{"formula": "bare (101)-oriented anatase TiO2 surface", "case": "etch step CH2F2(g) → CH2F (on 1 O and 1 Ti) + F (on 1 Ti) (CH2F2 breaking its C-F bond), in-plane cell area of 1.16 nm²", "xc": "r2SCAN+rVV10", "slab HOMO energy vs. vacuum before the reaction step [eV]": -7.85, "slab conduction band minimum (CBM) including surface states, relative to vacuum, before reaction [eV]": -4.97, "out-of-plane dipole change per cell at the transition state (relative to the surface before reaction, positive outwards) [e Å]": 0.14}
{"formula": "interstitial H in amorphous InGaZnO4 of low density (4.75 g/cm³)", "case": "168-atom sample no. 2", "xc": "HISS + transition-state theory with r2SCAN prefactors", "remark": "a learned potential made the glass; the activation energy is too high, to judge by measurements", "log10(D [cm²/s]) (q = +1, T = 100 °C)": -24.3, "log10(D [cm²/s]) (q = +1, T = 200 °C)": -19.4, "log10(D [cm²/s]) (q = +1, T = 300 °C)": -16.3, "log10(D [cm²/s]) (q = +1, T = 400 °C)": -14.1}
{"formula": "gas-phase ion-pair formation e⁻ + SiCl2(NHtBu) → SiCl(NHtBu)⁺ + Cl⁻ + e⁻", "xc": "B2GP-PLYP-D3(BJ)//ωB97X-D3(BJ)", "remark": "not checked against measurements", "thermochemical threshold E_th(0 K) [eV]": 7.53}
{"formula": "hexagonal BN", "case": "Gd atom occupying a B lattice site, Δμ_i = 0 for all elements, relative to the elemental phases", "xc": "rev-vdW-DF2 with HSE06 band edges", "remark": "not converged with the cell's size; the guest's 4f shell is frozen; not checked against measurements", "defect formation energy with E_F halfway between the VBM and CBM [eV]": 3.67, "stable charge state q at midgap E_F [e]": 0.00}
{"formula": "a-Al2O3 with a surface OH coverage of 7.2 per nm²", "case": "Mo(CO)6 adsorbed on a full inhibitor layer of (dimethylamino)trimethylsilane (bound by SiMe3(NMe2) + H* → SiC3H9* + C2H7N; 2.7 per nm²), supercell area of 1.11 nm²", "xc": "optB88-vdW//r2SCAN+rVV10", "remark": "not checked against measurements; one patch of a glass that a learned potential made; the slab has a lower form", "molecular adsorption energy (negative if bound) [eV]": -0.83}
{"formula": "unsupported 5-cation-layer ZrO2 (211) slab cleaved from the antipolar Pbca phase", "case": "indexing cell 10.1 Å × 5.3 Å × 5.1 Å, H2O uptake of 4 per 91 Å² per side", "xc": "r2SCAN+rVV10", "remark": "not checked against measurements", "vertical distance from cation layer 1 to cation layer 2, counted from the surface and averaged over the upper and lower faces [Å]": 2.962, "vertical distance from cation layer 2 to cation layer 3, counted from the surface and averaged over the upper and lower faces [Å]": 2.957}
{"formula": "layered hexagonal AlN alloyed with Zn and Zr (4.17% and 4.17% of the cation sublattice, respectively), flat layers imposed", "case": "stress-free, Al44Zn2Zr2N48 SQS supercell, one configuration", "xc": "DFT-LDA", "remark": "not checked against measurements", "lattice constant a [Å]": 3.300, "unit-cell dimension along the c axis [Å]": 4.158}
{"formula": "breaking of the Si–C bond in Si(OH)3-CH2CH2SiH3 (model cluster for SiC or SiCO) by aqueous HF", "case": "3 further explicit waters, etchant at 1 mol/L, a second alternative to the lowest path found, dissociative path", "xc": "ωB97M-V/C-PCM//B3LYP-D4", "remark": "this method missed its lab check", "Gibbs free energy barrier at 25 °C (largest rise from the reactants or any preceding minimum) [kJ mol⁻¹]": 183.3}